HSE06 on r2SCAN geometries gives Sb-substituted 3C-SiC (F-43m, 1.56% of the C sublattice, dopant concentration 7.6×10²⁰ cm⁻³) (non-SOC calculation, ordered array of neutral impurities, host at its undoped r2SCAN lattice constants) (remark: not checked against measurements; the Fermi level is uncertain) a Fermi level above the conduction band edge of 0.378 eV.
TASK on r2SCAN geometries gives InGaZnO4 (R3m) with Hf on 4% of the Ga sites (4.9×10²⁰ cm⁻³) (crystal with Ga and Zn in separate layers, periodic array of neutral dopants, at the undoped r2SCAN lattice, no spin-orbit coupling) (remark: not checked against measurements) a Fermi level above the conduction band edge (undoped host with as many electrons in rigid bands) of 0.714 eV and a density of states at the Fermi level (undoped host with as many electrons in rigid bands) of 1.2e+21 per eV per cm³.